Calculated properties

HSEsol predicts that the (001) surface plane of RuNbP (space group Pnma, #62) (10.7 Å film) has a calculated band gap of 0.00 eV.
PBEsol gives the (010) surface plane of Y5LaAs6 (space group C2/m, #12) (6.2 Å film) a calculated band gap of 0.00 eV.
HSE06 predicts that the (110) surface of CuSnSb2 (space group I-42d) (6.5 Å film) has a calculated band gap of 0.00 eV.
HSE06 predicts that GaNi2Y (space group P63/mmc, #194) has a calculated band gap of 0.00 eV.
r²SCAN gives IrLu4La2Te2 (space group Amm2, #38) a calculated band gap of 0.00 eV.
HSE06 predicts that the (100) surface plane of Bi2FeF8 (space group C2/m, #12) (9.3 Å film) has a calculated band gap of 2.08 eV.
HISS predicts that the (11-20) surface plane of TlGeSbBr6 (space group P312, #149) (14.3 Å film) (remark: doubtful: the cells may differ in a second way, such as a distortion that only some of them made, so their differences needn't come from the stated change) has a calculated band gap of 3.40 eV.
PBEsol gives the (100) surface plane of Zr6C2N (space group P42/mnm, #136) (10.8 Å film) a calculated band gap of 0.00 eV.
SOGGA predicts that the (001) surface plane of ZrIn2Cl6 (space group C2/m, #12) (17.2 Å film) has a calculated band gap of 2.40 eV.
HISS predicts that the (100) surface plane of SnFr2I4 (space group I4/mmm, #139) (9.2 Å film) has a calculated band gap of 1.95 eV.
HSE06 gives In3Sb2 (space group P-3m1) a calculated band gap of 0.00 eV.
HSEsol predicts that Zn6HgCdSe8 (space group Cm, #8) has a calculated band gap of 1.40 eV.
LAK predicts that Sn6S2SeTe3 (space group C2/m, #12) has a calculated band gap of 0.00 eV.
HSE06 predicts that the (010) surface plane of Ni3PtSi4 (space group P21/m, #11) (6.8 Å film) has a calculated band gap of 0.00 eV.
HISS gives the (100) surface of Mg2Cd3Se2Te3 (space group Imm2) (8.9 Å film) (remark: doubtful: the cells may differ in a second way, such as a distortion that only some of them made, so their differences needn't come from the stated change) a calculated band gap of 2.66 eV.
HSE06 predicts that the (11-20) surface plane of ordered Cd0.8Zn0.2Se (space group R3m, #160) (8.5 Å film) has a calculated band gap of 2.31 eV.
SOGGA gives KRhSeS (space group C2/m) a calculated band gap of 0.83 eV.
HSE06 predicts that the (110) surface of Pd4CuAl3 (space group P4/mmm) (4.3 Å film) has a calculated band gap of 0.00 eV.
revTPSS predicts that V2InAlO8 (space group C2/m, #12) has a calculated band gap of 3.23 eV.
HISS+SOC gives a 2D sheet of BiSbSeTe2 (space group R-3m, #166) (3 layers) a calculated band gap of 0.16 eV.
HSEsol predicts that the (11-20) surface of ScPdGa (space group P-6m2) (13.1 Å film) has a calculated band gap of 0.00 eV.
optPBE-vdW predicts that the (10-11) surface plane of D019 Fe3Ge (space group P63/mmc, #194) (12.0 Å film) has a calculated band gap of 0.00 eV.
mBEEF gives Mn3Nb2Ti (space group P4/mmm, #123) a calculated band gap of 0.00 eV.
PBEsol gives a (11-20) film of RbPdF6 (about 8 Å thick (on the ordered crystal's own axes)) a calculated band gap of 0.00 eV.
HSE06 predicts that Al7CaSr2 (space group P-4m2, #115) has a calculated band gap of 0.00 eV.
LDA predicts that the (110) surface plane of AlZnCoRh (space group F-43m, #216) (6.2 Å film) has a calculated band gap of 0.00 eV.
HSE06 gives a thin (10-10)-oriented layer of Ga2VZr6 (about 13 Å thick (on the ordered crystal's own axes), with Al for the outermost Ga) a calculated band gap of 0.00 eV.
HSE06 predicts that a sheet of SnMoSe3Te (space group Pm) (2 layers) has a calculated band gap of 0.00 eV.
HISS+SOC predicts that a sheet of Hf2ZrS4Se2 (space group Cm) (2 layers) has a calculated band gap of 1.81 eV.
sX-LDA predicts that the (100) surface plane of SrRbCl2Br (space group P4/mbm, #127) (11.4 Å film) has a calculated band gap of 5.08 eV.
r²SCAN predicts that the (110) surface plane of GaMn2W (space group P4/mmm, #123) (8.4 Å film) has a calculated band gap of 0.00 eV.
HSE06 predicts that the (010) surface plane of Cu2LaF6 (space group C2/m, #12) (4.1 Å film) (remark: doubtful) has a calculated band gap of 0.46 eV.